compound  theory  remark  result
silver containing trace gallium at 415 °C under an applied −1.5 GPa  VASP (PBE)  positive pressure is hydrostatic tension  solute-vacancy binding energy 0.0820 eV; solute's relaxation volume -2.29 Å³; activation energy of the solute's diffusion 1.43 eV; log10 of the solute's D in cm²/s -12.56
Si in Al at 265 °C and −1.5 GPa  GGA-PBEsol  positive pressure is hydrostatic tension  solute-vacancy binding energy 0.0627 eV; solute's relaxation volume -2.75 Å³; attempt frequency 2.34 THz
rhodium containing trace antimony at 350 °C under an applied +0.5 GPa  Ours   (LDA)  positive pressure is hydrostatic tension  solute-vacancy binding energy 0.396 eV; exchange barrier 0.882 eV; solute's relaxation volume 5.41 Å³; log10 of the solute's D in cm²/s -28.92
Hf in Rh at 735 °C  GGA-PBEsol  -  solute-vacancy binding energy 0.128 eV; exchange barrier 1.03 eV; solute's relaxation volume 5.49 Å³
copper containing trace antimony at 380 °C under an applied −1.5 GPa  GGA-PBEsol  positive pressure is hydrostatic tension  solute-vacancy binding energy 0.483 eV; attempt frequency 3.22 THz
dilute Sn in Cu (400 °C)  VASP (PBE)  -  solute-vacancy binding energy 0.393 eV; exchange barrier 0.372 eV; activation energy of the solute's diffusion 1.51 eV; log10 of the solute's D in cm²/s -13.34
dilute Au in Ag (540 °C)  GGA-PBEsol  -  solute-vacancy binding energy 0.0191 eV; exchange barrier 0.832 eV; solute's relaxation volume 0.232 Å³
silver containing trace indium at 505 °C under an applied −1.5 GPa  GGA-PBEsol  positive pressure is hydrostatic tension  solute-vacancy binding energy 0.0961 eV; exchange barrier 0.505 eV; attempt frequency 1.95 THz